Calculated properties

C10H28Cl2N2O2S2 [P-1] was studied in r2SCAN+rVV10, where its bulk modulus B0 equals 15 GPa.
pyrite-type rhodium ditelluride was studied in r²SCAN, where its elastic stiffness constant C11 equals 197 GPa, its elastic stiffness constant C12 equals 56.5 GPa and its elastic stiffness constant C44 equals 46.9 GPa.
C16H18ClNO [P-1] was studied in r2SCAN+rVV10, where its avg. Bader vol. (C) equals 9.2 Å3, its avg. Bader vol. (H) equals 6.4 Å3, its avg. Bader vol. (O) equals 18.3 Å3, its avg. Bader vol. (N) equals 14.1 Å3 and its avg. Bader vol. (Cl) equals 31.0 Å3.
Within r²SCAN, tetragonal Ir2BaGe2 [I4/mmm] is found to have a volume-normalized absorption cross section of a small nanosphere in water (400–700 nm) of 17 μm²/μm³ and a volume-normalized absorption cross section of a small nanosphere in water (700–1350 nm) of 5.3 μm²/μm³.